1. bixbyite In₂O₃, Nᵢ center, charge +3, C2 symmetry, local vibrational mode: the highest of 3: r²SCAN (remark: its lab check passed, but had no case like this) harmonic wavenumber 1246 cm-1, harmonic wavenumber (¹⁵N in place of ¹⁴N at the defect's N) 1224 cm-1
2. gaseous AsH2Br⁻, doublet, anion of: bromoarsine: ωB97X-D3(BJ) harmonic wavenumber (mode 1 of 6 in ascending order) 110 cm-1, harmonic wavenumber (mode 2 of 6 in ascending order) 297 cm-1, harmonic wavenumber (mode 3 of 6 in ascending order) 353 cm-1, harmonic wavenumber (mode 4 of 6 in ascending order) 1010 cm-1, harmonic wavenumber (mode 5 of 6 in ascending order) 2224 cm-1, harmonic wavenumber (mode 6 of 6 in ascending order) 2232 cm-1